Relaxed structures from a DFT study of interstitial Na at the Cd core of the 30° Shockley partial in CdTe (F-43m)

They can include metastable forms and reference structures, such as a clean host or a free molecule. Learned potentials proposed many of the starting structures, and made any amorphous part.

The defect in the dipole's cell (Cd288NaTe288, charge +1), relaxed in r2SCAN:
577
Lattice="24.8616 -22.7179 1.0841 23.4425 22.7179 -1.3517 0 0 18.5481" pbc="T T T"
Cd 33.178 11.885 -0.663
Cd 17.089 11.738 -0.557
Te 17.128 14.61 -0.556
Te 27.89 7.09 -0.457
Cd 22.488 7.996 -0.453
Cd 30.54 8.07 -0.528
Te 22.481 10.842 -0.49
Te 30.522 10.891 -0.549
Cd 25.156 11.799 -0.489
Te 25.175 14.638 -0.462
Cd 19.825 15.543 -0.473
Cd 27.853 15.613 -0.504
Cd 27.952 4.263 -0.364
Te 19.882 18.4 -0.391
Te 27.896 18.445 -0.419
Cd 22.584 19.371 -0.371
Cd 33.493 0.534 -0.166
Te 30.9 -0.511 -0.132
Cd 17.449 0.371 -0.059
Cd 25.517 0.47 -0.144
Te 20.359 -4.249 0.124
Cd 23.015 -3.31 0.057
Cd 31.084 -3.349 0.125
Te 36.615 -4.291 0.176
Te 17.768 -8.029 0.344
Cd 36.601 -7.258 0.314
Cd 15.046 -3.243 0.343
Cd 12.419 -7.068 0.615
Te 9.74 -8.024 0.734
Te 12.401 -4.275 0.69
Cd 39.395 -3.51 0.654
Cd 7.136 -3.28 0.85
Te 47.575 -0.501 0.857
Cd 44.938 0.477 0.909
Te 39.585 -0.523 0.963
Te 7.23 -0.449 0.964
Cd 4.596 0.498 1.089
Te 4.868 3.331 1.328
Cd 7.594 4.246 1.337
Cd 39.998 4.438 1.332
Te 7.653 7.101 1.441
Te 39.946 7.225 1.415
Te 13.118 3.174 1.615
Cd 10.372 7.961 1.552
Cd 34.536 8.15 1.63
Te 34.535 10.953 1.645
Cd 13.072 11.75 1.643
Te 37.272 3.645 1.69
Te 15.764 7.028 1.731
Cd 37.358 0.937 1.847
Cd 15.777 4.159 1.78
Te 31.907 7.119 1.784
Cd 18.442 7.965 1.816
Te 18.445 10.826 1.77
Te 26.506 10.865 1.828
Cd 21.127 11.767 1.826
Cd 29.174 11.837 1.774
Te 21.158 14.619 1.847
Te 29.182 14.664 1.808
Te 21.268 3.299 1.931
Cd 31.933 4.305 1.868
Te 23.861 7.077 1.872
Cd 26.526 8.032 1.859
Cd 23.843 15.578 1.859
Te 23.895 18.42 1.943
Cd 26.584 19.4 1.907
Cd 13.597 0.303 1.986
Te 29.315 3.296 1.96
Cd 23.929 4.239 1.964
Te 26.882 -0.491 2.182
Te 34.97 -0.474 2.165
Cd 21.51 0.472 2.169
Cd 29.519 0.476 2.162
Te 18.876 -0.486 2.254
Cd 24.404 -18.442 2.443
Te 24.383 -4.255 2.38
Te 32.514 -4.26 2.435
Cd 19.009 -3.308 2.45
Cd 27.046 -3.325 2.372
Te 21.71 -19.418 2.516
Te 24.472 -15.607 2.529
Cd 27.162 -14.659 2.501
Te 27.178 -11.815 2.523
Cd 29.865 -10.891 2.539
Te 21.787 -8.021 2.541
Te 29.856 -8.036 2.492
Cd 24.457 -7.088 2.483
Cd 35.201 -3.394 2.49
Cd 19.201 -14.59 2.625
Te 35.244 -11.881 2.62
Cd 21.833 -10.845 2.568
Cd 32.539 -7.133 2.557
Te 16.373 -4.282 2.626
Te 19.155 -11.781 2.668
Te 37.955 -8.08 2.667
Cd 16.424 -7.089 2.671
Cd 13.775 -10.838 2.851
Te 13.757 -8.032 2.916
Cd 40.662 -7.204 2.856
Te 40.724 -4.325 2.975
Cd 43.443 -3.378 3.021
Cd 11.124 -3.276 3.036
Cd 8.412 -7.07 3.06
Te 8.439 -4.254 3.149
Te 43.599 -0.525 3.226
Te 11.187 -0.473 3.326
Cd 8.577 0.532 3.264
Cd 41.025 0.544 3.328
Te 3.259 -0.476 3.399
Cd 0.615 0.48 3.451
Te 41.19 3.343 3.638
Te 8.947 3.341 3.663
Cd 38.597 8.145 3.752
Cd 11.719 4.167 3.864
Te 11.701 7.037 3.894
Cd 35.834 4.488 4.033
Te 35.899 7.266 3.955
Cd 14.399 7.933 4.047
Te 14.412 10.813 3.975
Cd 33.179 11.885 3.973
Te 17.213 3.277 4.142
Te 19.819 7.065 4.149
Cd 30.543 8.068 4.106
Te 22.481 10.847 4.148
Te 30.523 10.889 4.085
Cd 17.097 11.74 4.09
Cd 25.157 11.803 4.148
Te 17.133 14.606 4.098
Cd 27.853 15.615 4.132
Te 33.297 3.315 4.185
Cd 19.88 4.217 4.239
Te 27.891 7.089 4.177
Cd 22.493 8.003 4.187
Te 25.175 14.641 4.175
Cd 19.826 15.545 4.169
Te 27.896 18.447 4.215
Te 25.308 3.298 4.292
Cd 27.953 4.261 4.272
Te 19.886 18.399 4.258
Cd 22.586 19.368 4.272
Te 14.904 -0.503 4.496
Te 22.878 -0.48 4.496
Te 30.887 -0.514 4.486
Cd 25.523 0.471 4.489
Cd 33.483 0.516 4.501
Cd 17.525 0.468 4.576
Cd 28.408 -18.446 4.734
Te 28.428 -4.266 4.696
Cd 31.1 -3.355 4.742
Cd 23.023 -3.309 4.695
Te 25.706 -19.405 4.756
Cd 20.45 -18.422 4.85
Te 28.488 -15.602 4.817
Cd 31.19 -14.682 4.848
Cd 25.837 -10.873 4.842
Te 25.81 -8.033 4.804
Cd 28.485 -7.111 4.804
Te 20.372 -4.257 4.768
Te 36.628 -4.225 4.834
Te 20.477 -15.599 4.937
Cd 23.163 -14.643 4.854
Te 23.157 -11.811 4.884
Te 31.212 -11.825 4.86
Cd 33.913 -10.938 4.939
Te 33.914 -8.059 4.874
Cd 20.437 -7.079 4.865
Cd 15.028 -3.28 4.944
Cd 17.81 -10.845 4.997
Te 17.774 -8.033 4.985
Cd 36.592 -7.121 4.962
Te 15.127 -11.769 5.159
Cd 12.421 -7.078 5.252
Te 12.396 -4.275 5.35
Cd 39.326 -3.39 5.269
Te 9.739 -8.022 5.371
Cd 7.138 -3.284 5.478
Te 47.584 -0.505 5.498
Te 7.244 -0.451 5.589
Te 39.571 -0.506 5.566
Cd 44.947 0.469 5.564
Cd 4.607 0.5 5.723
Cd 12.492 0.298 5.826
Te 4.878 3.332 5.964
Cd 7.609 4.242 5.995
Cd 39.961 4.401 5.979
Te 7.658 7.098 6.085
Te 39.934 7.195 6.053
Cd 37.221 0.786 6.22
Te 13.035 3.164 6.182
Cd 10.381 7.946 6.234
Te 37.257 3.533 6.295
Cd 34.525 8.167 6.286
Te 34.531 10.967 6.289
Cd 13.064 11.772 6.276
Cd 15.746 4.062 6.438
Te 15.742 6.961 6.372
Te 31.902 7.116 6.42
Te 18.44 10.803 6.412
Cd 29.174 11.835 6.408
Te 29.18 14.661 6.443
Cd 31.933 4.298 6.496
Te 23.865 7.077 6.509
Cd 18.411 7.936 6.459
Cd 26.53 8.031 6.495
Te 26.507 10.864 6.464
Cd 21.119 11.756 6.466
Te 21.156 14.609 6.487
Cd 23.84 15.573 6.499
Cd 26.587 19.397 6.546
Te 21.276 3.298 6.572
Te 29.314 3.291 6.594
Cd 23.935 4.24 6.601
Te 23.898 18.416 6.584
Te 26.882 -0.492 6.817
Te 34.872 -0.513 6.814
Cd 21.52 0.469 6.801
Cd 29.524 0.468 6.795
Te 18.886 -0.479 6.886
Te 24.386 -4.256 7.018
Cd 27.051 -3.326 7.004
Cd 24.405 -18.444 7.083
Cd 27.161 -14.66 7.137
Te 29.85 -8.041 7.127
Cd 24.456 -7.09 7.12
Te 32.496 -4.275 7.069
Cd 35.181 -3.388 7.113
Cd 18.992 -3.305 7.069
Te 21.714 -19.423 7.159
Te 24.472 -15.609 7.166
Te 27.176 -11.817 7.159
Cd 21.829 -10.85 7.207
Cd 29.862 -10.894 7.173
Te 21.786 -8.025 7.183
Cd 32.534 -7.141 7.18
Cd 19.186 -14.606 7.265
Te 35.247 -11.89 7.267
Te 19.151 -11.793 7.308
Te 37.947 -8.065 7.288
Cd 16.424 -7.073 7.301
Te 16.358 -4.27 7.258
Cd 13.775 -10.832 7.49
Cd 40.644 -7.17 7.489
Te 13.759 -8.028 7.556
Te 40.701 -4.296 7.571
Cd 8.407 -7.07 7.699
Cd 43.419 -3.371 7.657
Cd 11.084 -3.215 7.667
Te 8.424 -4.257 7.788
Te 43.584 -0.521 7.865
Cd 8.643 0.425 7.903
Cd 40.982 0.519 7.895
Te 3.265 -0.478 8.032
Cd 0.621 0.478 8.092
Te 11.233 -0.485 8.158
Te 8.929 3.279 8.311
Te 41.185 3.32 8.273
Cd 38.593 8.135 8.385
Cd 11.703 4.023 8.522
Te 11.71 6.942 8.546
Cd 35.847 4.443 8.62
Te 35.904 7.231 8.58
Te 14.406 10.805 8.599
Cd 33.173 11.893 8.615
Cd 14.381 7.924 8.667
Cd 30.538 8.068 8.739
Te 30.52 10.89 8.722
Cd 17.088 11.745 8.719
Te 17.124 14.613 8.723
Te 17.203 3.225 8.787
Te 33.287 3.323 8.824
Te 19.817 7.051 8.781
Te 27.888 7.086 8.815
Cd 22.49 7.995 8.822
Te 22.482 10.84 8.785
Cd 25.157 11.798 8.785
Te 25.176 14.637 8.813
Cd 19.819 15.546 8.802
Cd 27.854 15.612 8.77
Te 25.308 3.295 8.93
Cd 19.854 4.199 8.868
Cd 27.954 4.258 8.905
Te 19.879 18.4 8.888
Te 27.897 18.444 8.856
Cd 22.578 19.369 8.906
Te 14.865 -0.554 8.959
Te 22.871 -0.482 9.136
Te 30.877 -0.513 9.132
Cd 25.517 0.468 9.122
Cd 33.478 0.52 9.112
Cd 17.45 0.371 9.216
Te 28.422 -4.27 9.333
Cd 23.013 -3.312 9.327
Te 25.708 -19.407 9.395
Cd 28.409 -18.449 9.368
Te 25.808 -8.037 9.44
Cd 28.483 -7.116 9.439
Te 20.357 -4.25 9.397
Cd 31.092 -3.353 9.367
Cd 20.435 -18.431 9.486
Te 28.484 -15.604 9.453
Cd 31.182 -14.677 9.481
Cd 23.159 -14.649 9.491
Te 23.156 -11.817 9.521
Te 31.21 -11.822 9.495
Cd 25.836 -10.877 9.478
Te 33.913 -8.049 9.506
Cd 20.429 -7.073 9.501
Te 36.623 -4.222 9.462
Te 20.474 -15.607 9.573
Cd 33.907 -10.921 9.568
Cd 17.806 -10.844 9.631
Te 17.768 -8.031 9.618
Cd 36.596 -7.115 9.588
Cd 15.046 -3.242 9.617
Te 15.125 -11.777 9.794
Cd 12.419 -7.067 9.891
Cd 39.328 -3.392 9.885
Te 9.738 -8.018 10.009
Te 12.401 -4.274 9.965
Cd 7.137 -3.28 10.124
Te 47.576 -0.503 10.134
Te 39.586 -0.512 10.198
Te 7.23 -0.449 10.239
Cd 44.934 0.466 10.198
Cd 4.595 0.497 10.364
Te 4.868 3.33 10.602
Cd 7.593 4.245 10.611
Cd 39.96 4.388 10.606
Te 7.653 7.1 10.714
Te 39.932 7.184 10.686
Cd 37.237 0.78 10.832
Cd 10.372 7.962 10.824
Te 13.118 3.175 10.889
Te 37.253 3.528 10.917
Cd 34.53 8.158 10.9
Te 34.532 10.96 10.92
Cd 13.07 11.759 10.906
Te 15.765 7.027 11.003
Te 18.447 10.827 11.043
Cd 29.174 11.836 11.047
Cd 15.778 4.158 11.054
Cd 31.923 4.313 11.124
Te 23.863 7.075 11.147
Te 31.9 7.127 11.056
Cd 18.443 7.965 11.09
Cd 26.528 8.029 11.133
Te 26.507 10.863 11.103
Cd 21.128 11.768 11.1
Te 21.158 14.619 11.12
Te 29.183 14.662 11.082
Cd 23.843 15.577 11.133
Te 21.27 3.297 11.205
Te 29.31 3.293 11.233
Cd 23.931 4.237 11.237
Te 23.894 18.42 11.218
Cd 26.583 19.4 11.182
Cd 13.597 0.303 11.26
Te 34.881 -0.513 11.439
Cd 21.512 0.47 11.443
Cd 29.505 0.469 11.427
Te 18.877 -0.487 11.529
Te 26.869 -0.496 11.454
Cd 27.038 -3.329 11.634
Cd 24.401 -18.447 11.72
Te 24.376 -4.26 11.651
Te 32.489 -4.28 11.7
Cd 35.17 -3.392 11.73
Cd 19.01 -3.309 11.724
Te 21.71 -19.425 11.795
Te 24.47 -15.612 11.804
Cd 27.159 -14.664 11.775
Te 27.174 -11.82 11.797
Cd 21.824 -10.854 11.841
Cd 29.861 -10.899 11.811
Te 21.782 -8.029 11.815
Te 29.846 -8.045 11.764
Cd 24.451 -7.094 11.754
Cd 32.531 -7.149 11.813
Cd 19.181 -14.61 11.898
Te 35.245 -11.881 11.89
Te 19.147 -11.797 11.941
Te 37.951 -8.076 11.913
Cd 16.424 -7.089 11.945
Te 16.373 -4.282 11.9
Cd 13.775 -10.838 12.125
Cd 40.646 -7.173 12.121
Te 13.757 -8.032 12.19
Te 40.698 -4.297 12.2
Cd 8.411 -7.069 12.338
Cd 43.42 -3.376 12.291
Cd 11.124 -3.275 12.311
Te 8.44 -4.253 12.425
Te 43.58 -0.525 12.509
Cd 8.577 0.532 12.538
Cd 40.975 0.502 12.527
Te 11.188 -0.472 12.601
Te 3.258 -0.477 12.675
Cd 0.612 0.477 12.729
Te 8.947 3.341 12.937
Te 41.179 3.305 12.907
Cd 38.598 8.136 13.015
Cd 11.719 4.167 13.138
Cd 35.849 4.469 13.224
Te 11.701 7.038 13.168
Te 35.902 7.25 13.21
Te 14.413 10.812 13.238
Cd 14.4 7.932 13.318
Cd 33.18 11.885 13.251
Te 17.214 3.277 13.416
Te 19.819 7.065 13.422
Cd 30.541 8.07 13.38
Te 22.482 10.846 13.421
Te 30.523 10.891 13.361
Cd 17.095 11.747 13.358
Cd 25.158 11.802 13.422
Te 17.13 14.615 13.356
Te 25.176 14.64 13.448
Cd 19.825 15.547 13.44
Cd 27.854 15.614 13.407
Te 33.284 3.356 13.46
Cd 19.881 4.216 13.513
Cd 27.953 4.26 13.544
Te 27.891 7.088 13.453
Cd 22.494 8.002 13.461
Te 19.88 18.401 13.525
Te 27.897 18.445 13.489
Cd 22.581 19.369 13.543
Cd 33.423 0.56 13.644
Te 25.308 3.296 13.568
Te 14.905 -0.503 13.77
Te 22.878 -0.482 13.772
Te 30.857 -0.516 13.771
Cd 25.523 0.469 13.766
Cd 17.526 0.467 13.85
Te 25.706 -19.408 14.033
Cd 28.407 -18.449 14.009
Te 20.371 -4.26 14.042
Te 28.405 -4.273 13.967
Cd 31.072 -3.359 13.98
Cd 23.023 -3.311 13.968
Cd 20.428 -18.435 14.12
Te 28.487 -15.605 14.091
Cd 23.152 -14.651 14.126
Cd 31.189 -14.687 14.121
Te 31.21 -11.83 14.133
Cd 25.829 -10.88 14.113
Te 33.91 -8.069 14.139
Te 25.801 -8.04 14.077
Cd 20.436 -7.082 14.138
Cd 28.476 -7.119 14.072
Te 36.629 -4.247 14.073
Te 20.468 -15.61 14.209
Te 23.15 -11.819 14.157
Cd 33.912 -10.948 14.209
Cd 36.594 -7.147 14.208
Cd 15.029 -3.28 14.218
Cd 17.808 -10.85 14.268
Te 17.773 -8.038 14.259
Te 15.127 -11.777 14.431
Cd 12.421 -7.077 14.526
Cd 39.331 -3.392 14.506
Te 9.739 -8.023 14.647
Te 12.396 -4.275 14.624
Cd 7.139 -3.284 14.753
Te 39.53 -0.502 14.849
Te 47.572 -0.503 14.774
Cd 44.933 0.469 14.835
Te 7.245 -0.451 14.863
Cd 4.608 0.499 14.997
Cd 12.493 0.298 15.1
Te 4.879 3.33 15.238
Cd 39.959 4.387 15.231
Cd 37.145 0.825 15.305
Cd 7.609 4.24 15.269
Te 39.93 7.183 15.321
Te 7.658 7.097 15.36
Te 13.035 3.164 15.456
Te 37.236 3.549 15.535
Cd 10.381 7.942 15.508
Cd 34.539 8.149 15.549
Cd 13.07 11.753 15.543
Te 15.741 6.963 15.646
Te 34.536 10.953 15.56
Cd 15.746 4.063 15.712
Te 31.905 7.126 15.698
Cd 18.41 7.938 15.731
Te 18.438 10.805 15.68
Te 26.507 10.864 15.739
Cd 21.119 11.755 15.738
Cd 29.174 11.835 15.685
Te 29.18 14.661 15.719
Te 21.276 3.298 15.847
Cd 31.924 4.313 15.78
Te 23.866 7.077 15.784
Cd 26.53 8.031 15.77
Te 21.156 14.61 15.757
Cd 23.841 15.574 15.771
Cd 26.587 19.397 15.819
Te 29.312 3.294 15.874
Cd 23.935 4.24 15.877
Te 23.897 18.417 15.854
Te 34.83 -0.547 16.031
Te 26.881 -0.491 16.099
Cd 21.52 0.469 16.076
Cd 29.52 0.474 16.089
Te 18.886 -0.48 16.161
Te 24.383 -4.257 16.295
Te 32.42 -4.309 16.34
Cd 35.089 -3.523 16.292
Cd 18.993 -3.306 16.344
Cd 27.046 -3.325 16.282
Te 21.706 -19.423 16.431
Cd 24.398 -18.447 16.356
Te 24.466 -15.612 16.439
Cd 27.155 -14.666 16.409
Te 27.167 -11.824 16.432
Cd 29.853 -10.909 16.444
Te 29.832 -8.056 16.4
Cd 32.517 -7.181 16.439
Cd 24.453 -7.092 16.395
Cd 19.18 -14.61 16.535
Te 35.247 -11.893 16.542
Cd 21.826 -10.853 16.481
Te 37.959 -8.078 16.541
Te 21.784 -8.028 16.458
Te 16.359 -4.271 16.531
Te 19.148 -11.797 16.581
Cd 16.424 -7.074 16.574
Cd 13.775 -10.834 16.759
Te 13.759 -8.03 16.828
Cd 40.657 -7.176 16.755
Te 40.702 -4.294 16.826
Cd 43.429 -3.367 16.927
Cd 11.084 -3.215 16.941
Cd 8.407 -7.071 16.975
Te 8.425 -4.258 17.062
Te 43.561 -0.516 17.14
Cd 8.643 0.425 17.177
Cd 40.96 0.529 17.165
Te 3.265 -0.479 17.305
Te 11.234 -0.485 17.432
Cd 0.62 0.478 17.361
Te 41.171 3.325 17.546
Te 8.929 3.279 17.585
Cd 38.598 8.139 17.651
Cd 11.703 4.022 17.796
Te 11.71 6.942 17.821
Cd 35.852 4.433 17.886
Te 35.912 7.223 17.855
Cd 14.381 7.923 17.942
Te 14.404 10.805 17.876
Na 36.92 -1.336 18.136
Te 17.202 3.226 18.061
Te 33.294 3.326 18.1
Cd 19.853 4.201 18.142
Te 19.815 7.053 18.054
Te 14.864 -0.554 18.233
Te 25.308 3.297 18.207
Te 22.872 -0.48 18.413
Cd 28.408 -18.45 18.641
Te 28.419 -4.269 18.612
Te 25.707 -19.407 18.667
Te 28.482 -15.605 18.726
Te 25.808 -8.036 18.716
Cd 28.484 -7.116 18.718
Cd 20.429 -18.429 18.755
Te 20.472 -15.605 18.845
Cd 31.18 -14.683 18.755
Cd 23.158 -14.648 18.764
Te 23.156 -11.816 18.795
Te 31.203 -11.826 18.769
Cd 25.835 -10.876 18.753
Cd 33.901 -10.936 18.844
Te 33.893 -8.059 18.783
Cd 20.431 -7.072 18.775
Cd 17.807 -10.842 18.904
Te 15.125 -11.774 19.066
